DFT (PBEsol) run on Bi1 Cs1 Sr1 in No. 129 finished: B0 = 15 GPa
DFT (PBEsol) run on Al1 Ni1 Zn2 in No. 194, in the unit cell of PtZn2Al finished: calculated Eg = 0.00 eV